Calculated properties

formula & space group & system & lab value & method & remark & result \\
\hline
monoclinic cobalt nickel silicide CoNiSi$_{4}$ & C2/m, no. 12 & (001) surface plane, 12.9 Å slab & - & PBEsol & - & work function 5.06 eV \\
orthorhombic gallium aluminum nitride GaAlN$_{2}$ & Pmn2$_{1}$, no. 31 & - & - & PBE & - & lattice constant a 3.174 Å; lattice constant b 5.498 Å; lattice constant c 5.140 Å; density 4.618 g/cm³; mean distance to the nearest neighbour 1.917 Å; shortest distance between two atoms 1.897 Å \\
In3PSb2 & P3m1 & - & - & PET-OMAD-S (machine-learned potential) & - & volume 31.4 Å³ per atom \\
orthorhombic Ti-Ga-Al compound Ti$_{2}$GaAl & Pmmm, no. 47 & - & - & PW91 & - & density of states within about 0.4 eV of the Fermi level 0.822 states/eV per atom \\
cubic Sn$_{3}$GeTe$_{4}$ & Pm$\bar{3}$m, no. 221 & - & - & PET-MAD-S 1.6 (machine-learned potential) & - & bulk modulus 39 GPa \\
tetragonal Sn$_{2}$Pb$_{2}$SeS$_{3}$ & P4/mmm, no. 123 & - & - & r2SCAN & doubtful: it includes the strain energy of another functional's geometry & energy of mixing from Pb4SeS3 and Sn4SeS3 in the Pm-3m structure 11.18 meV/atom \\
trigonal Ge$_{3}$C & P3m1, no. 156 & (11$\bar{2}$0) surface plane, 5.3 Å slab & - & LDA & - & density of states within about 0.2 eV of the Fermi level 0.575 states/eV per atom \\
rutile SnO2 & P42/mnm & (100) surface, 9.5 Å film & SnO2 (P42/mnm): electron affinity = 4.8 eV & r2SCAN & - & electron affinity 6.41 eV \\
trigonal lead germanide PbGe$_{11}$ & P3m1, no. 156 & Al-for-Pb substitution, 1/4 substitution & - & r2SCAN & - & density of states within about 0.4 eV of the Fermi level 0.068 states/eV per atom \\
half-Heusler MgAuSn & - & - & - & PBE & - & density of states within about 0.4 eV of the Fermi level 0.355 states/eV per atom \\
tetragonal barium lanthanum gallium oxide BaLaGaO$_{4}$ & I4mm, no. 107 & (100) surface plane, 9.9 Å slab & - & PBE0@PBE & - & ionization potential 5.93 eV \\
HfZrCu & I4mm & - & - & PBEsol & - & lattice constant a 3.159 Å; lattice constant c 11.06 Å; density 10.03 g/cm³; mean distance to the nearest neighbour 2.799 Å; shortest distance between two atoms 2.767 Å \\
rhombohedral graphite (C) & - & neutral C vacancy, supercell of 32 atoms & - & SCC-DFTB+LJ (tight binding) & doubtful: the moment doesn't fit the electron count, so bands are partly filled on this k-mesh & net spin moment of the cell 1.778 μB; largest spin moment on one atom 0.419 μB \\
monoclinic HfSnSe$_{2}$Te$_{2}$ & Pm, no. 6 & two-dimensional crystal, 1-layer slab & - & PBE+D3(BJ) & - & density of states within about 0.2 eV of the Fermi level 0.243 states/eV per atom \\
alpha-TiNI & Pmmn, no. 59 & two-dimensional crystal, 2 layers thick & - & PBE+D3(BJ) & - & mean distance to the nearest neighbour 2.272 Å; height between the outermost atoms 14.67 Å; mean spacing of the layers 8.895 Å \\
chernovite-(Y) (YAsO$_{4}$) & - & (110) surface plane, 10.0 Å slab & - & r2SCAN & - & mean distance to the nearest neighbour 1.794 Å; distance between the film's outermost nuclei 9.437 Å; shortest distance between two atoms 1.690 Å \\
triclinic InAlPSb & P1, no. 1 & - & - & optB88-vdW & - & computed gap between filled and empty levels 0.138 eV \\
monoclinic Sn$_{2}$Ge$_{6}$S$_{3}$Se$_{5}$ & Pm, no. 6 & - & - & LDA & - & formation energy -0.29 eV per atom \\
alumotantite (AlTaO$_{4}$) & - & (010) surface plane, 16.9 Å slab & - & PBEsol & - & ionization potential 7.07 eV \\
TiCu2Al & P4mm & (110) surface, 4.1 Å film & - & r2SCAN & - & work function 4.35 eV \\
rutile GeO2 & P42/mnm & (001) surface, 4.3 Å film & - & PBEsol & - & ionization potential 6.88 eV \\
trigonal GaBSb$_{2}$ & P3m1, no. 156 & (11$\bar{2}$0) surface plane, 4.0 Å slab & - & PBE+D3 & - & ionization potential 4.82 eV \\
TaNbC & P31m & - & - & PET-MAD-S 1.6 (machine-learned potential) & - & shear modulus (Hill average) 105.8 GPa; Young's modulus (Hill average) 276.7 GPa; elastic constant C11 372.4 GPa; elastic constant C12 175.4 GPa; elastic constant C13 172.2 GPa; elastic constant C33 378.4 GPa \\
rhombohedral sodium bismuth sulfide NaBiS$_{2}$ & R$\bar{3}$m, no. 166 & (11$\bar{2}$0) surface plane, 12.0 Å slab & - & revPBE+D3(BJ) & - & ionization potential 4.67 eV \\